- AgZn3InS5 [P2_1]: DFT-r2SCAN volume 21.4 Å³ per atom
- Heusler Ru2MnGe: DFT-r2SCAN density 10.28 g/cm³, energy above competing phases -156 meV/atom, cohesive energy 5.27 eV/atom, states at Fermi level 0.52 per eV per atom
- La4YN5 [I4/m]: DFT-r2SCAN density 6.65 g/cm³, energy above competing phases 41 meV/atom, cohesive energy 5.95 eV/atom
- half-Heusler LiMgSb(110) [F-43m]: DFT-r2SCAN ionization potential 4.61 eV
- w-AlN: r2SCAN+rVV10, without spin-orbit coupling, averaged at 300 K, over all directions mean hole mass 1.01 mₑ
- LiMnVO4(010) [Cmcm]: r2SCAN+U adsorption energy of H2O on a metal or metalloid ion -1.06 eV, adsorption energy of NH3 on a metal or metalloid ion -1.07 eV, adsorption energy of H2O on a metal or metalloid ion less that of NH3 0.01 eV
- Ni7Cu3 [C2/m]: DFT-PBEsol largest atomic moment 0.49 μB, magnetisation 0.35 T, size of the spin polarisation at Fermi level 64 %, lead of parallel spins over the best other order 17 meV per magnetic atom [experiment: Cu0.3Ni0.7 (alloy): saturation magnetisation 0.17 T (150 K, 23.4 nm thick film, at 4.5 kOe, polarized neutron reflectometry)]
- CaLaScSi2 [P4/mbm]: DFT-r2SCAN bulk modulus 64 GPa
- LaPdIn4 [Cmcm], (150) surface: DFT-r2SCAN surface energy 0.84 J/m²
- Mg4Ag3Tl [P4/mmm], (104) surface: DFT-r2SCAN surface energy 0.76 J/m²
- MgRuO4 [P2/c]: DFT-r2SCAN largest atomic moment 0.82 μB, magnetisation 0.00 T, lead of parallel spins over the best other order -55 meV per magnetic atom
- Fe7Ni5 [Cmmm], Al_{i}: DFT-r2SCAN (remark: with one Fe atom pushed out of its site) voltage for one added Al atom -0.84 V, volume that one added Al atom takes up 21.3 Å³
- CuHg2InSe4 [I-42m]: r2SCAN+rVV10 density 7.00 g/cm³, energy above competing phases 10 meV/atom, cohesive energy 2.75 eV/atom, states at Fermi level 0.01 per eV per atom
- Sc3MgAu4 [R-3m]: DFT-r2SCAN density 10.39 g/cm³, energy above competing phases -4 meV/atom, cohesive energy 4.24 eV/atom, states at Fermi level 0.48 per eV per atom
- TlScZrSe5 [Cmcm]: G₀W₀@r2SCAN (with r2SCAN's spin-orbit coupling added) theoretical least direct gap by G0W0 with spin-orbit coupling 1.46 eV, theoretical excess of the least direct gap over the band gap by G0W0 with spin-orbit coupling 0.02 eV
- zinc-blende AlP [F-43m]: DFT-r2SCAN density 2.34 g/cm³, energy above competing phases -587 meV/atom, cohesive energy 4.23 eV/atom [experiment: density 2.42 g/cm³, cohesive energy 197.6 kcal/mol (atomization energy per formula unit)]
- FeGeSi30 [P1], Zn_{i}: r2SCAN, against HSE06's band edges defect's donor level, below the conduction-band bottom 0.68 eV, defect's deepest level, from the nearer band edge 0.54 eV
- Rb2NiO2 [I4/mmm], start: r²SCAN: spin-polarised G₀W₀@r2SCAN (with r2SCAN+U's spin-orbit coupling added) band gap by G0W0 from r2SCAN with spin-orbit coupling 3.98 eV, splitting of the conduction edge between the spins by G0W0 from r2SCAN with spin-orbit coupling 0.00 eV, margin from the conduction edge up to the lowest empty d level by G0W0 from r2SCAN with spin-orbit coupling 0.00 eV
- TlIn3S5 [C2/m], V_{S}^{0}: r2SCAN+rVV10 change of the net moment by a vacancy 0.00 μB
- Sr6ZrO8(111) [Fm-3m]: DFT-r2SCAN surface energy 1.23 J/m²
- double perovskite La2MgSnO6: DFT-HSE06 theoretical band gap 5.78 eV
- MnSn2O6 [P4_2/mnm]: r2SCAN+U+rVV10 formation energy -1.91 eV per atom
- Hf7Te [Fm-3m]: DFT-r2SCAN density 13.10 g/cm³, energy above competing phases 135 meV/atom, cohesive energy 5.93 eV/atom, states at Fermi level 1.16 per eV per atom
- Ta8Sn [I4/mmm], (210) surface: DFT-PBEsol surface energy 2.34 J/m²
- ZnNiGe2O6 [C2/c], (22-1) surface: DFT-r2SCAN surface energy 1.09 J/m²
- rock salt MgO: r2SCAN+U theoretical least direct gap 5.68 eV [experiment: band gap 8.0 eV (NaCl type)]
- Fe6Ga [R-3m]: DFT-r2SCAN theoretical band gap 0.00 eV
- Gd4C2I5 [Immm]: DFT-HSE06 theoretical band gap 0.00 eV
- In2SeS2(0001) [P6_1]: DFT-r2SCAN (remark: may be polar) surface energy 0.42 J/m²
- Hf3Ge2(201) [P4/mbm]: DFT-r2SCAN work function 4.28 eV
- CaTi2SnO6(010) [Pmn2_1]: DFT-r2SCAN surface energy 0.80 J/m²
- Th4Si3S [I4/mmm]: r2SCAN+rVV10 elongation of the equilibrium shape 1.04, flatness of the equilibrium shape 1, mean surface energy of the equilibrium shape 1.13 J/m², formation energy of a 5 nm particle -0.822 eV per atom, sphericity of the equilibrium shape 0.82, share of the equilibrium shape on {001} 28.6 %